Computed values

r2SCAN gives La2PdPt [P21/m] a field gradient Vzz (Pt) of 13.0 ×10²¹ V/m² and a field gradient's asymmetry (Pt) of 0.35.

r2SCAN gives Y2Pt6CuB [R-3m] a field gradient Vzz (Pt) of -30.3 ×10²¹ V/m² and a field gradient's asymmetry (Pt) of 0.12.